Calculated properties

- Li$_2$CP$_2$ (I4/mmm, no. 139): PBEsol ρ 1.240 g/cm³, average nearest-neighbor distance 2.017 Å, unit-cell edge length a 4.867 Å, cell parameter along the c axis 9.928 Å, P-site bond distance averaged over the first neighbor shell 1.646 Å
- TiSnS$_4$ (I-4, no. 82): GLLB-SC hole effective mass m$_h$* harmonically averaged over directions 0.882 m₀